First-principles data

compound, symmetry, functional, density of states within about 0.2 eV of the Fermi energy [states/eV per atom], average Fermi velocity [10⁵ m/s]
C₂SiW, "P3m1, No. 156", PBE, 0.261, 4.653